Computed values

compound & system & functional & remark & net spin moment (charge state 0) [μB] & shortest distance across the vacancy, Al-Al (charge state 0) [Å] \\
\hline
an O vacancy near the interface of amorphous Al2O3 on amorphous InGaZnO4 & 0.6 Å into the amorphous Al2O3 from interface 1, at a site bonded to 3 Al & HSE06 & one site in one model & 0.00 & 3.03 \\